DFT results

ordered PbS₀.₅Se₀.₅(112̄0) surface (space group No. 166), t_film = 8.6 Å
functional: PBEsol
ionization energy: 4.73 eV

gold (Au) (space group No. 225), (001) surface plane, t_film = 4.1 Å
functional: revPBE
theoretical energy band gap: 0.00 eV
experiment: bulk Au (Fm-3m): band gap 0 eV (a metal, no gap)

PdCu₃ (space group No. 123), neutral Va_{Cu} (site 1 of 2), biaxial ε_∥ = -2% on (001), 32 atoms/cell
functional: PBEsol
density of states N(E) averaged over approximately E_F ± 0.4 eV: 0.362 states/eV per atom

In5P3Sb2 (space group Imm2)
functional: r2SCAN
unit-cell edge length a: 4.356 Å
b-axis length: 21.88 Å
lattice constant c: 6.129 Å
volumetric mass density: 5.177 g/cm3
mean nearest-neighbor separation: 2.608 Å
minimum atomic pair distance r_min: 2.553 Å

B2AsSb (space group R3m), (11-20) surface, 7.1 Å film
functional: HSE06
theoretical direct gap E_g,dir: 1.570 eV

ordered Na₀.₅Li₀.₅TaO₃ (space group No. 146)
functional: SCAN
remark: doubtful: it includes the strain energy of another functional's geometry
E_f: -2.93 eV/atom

Nb₂Mo₂CN₃ (space group No. 156), neutral Va_{Mo} (next to 6 N), relative to the pure elements, supercell of 32 atoms
functional: PBEsol
formation energy: 3.42 eV

ordered W₀.₂₅Mo₀.₇₅SSe (space group No. 8), neutral Va_{Se} (site 4 of 4), relative to the pure elements, supercell of 24 atoms
functional: r2SCAN+D3(BJ)
remark: doubtful: it includes the strain energy of another functional's geometry
formation energy: 3.05 eV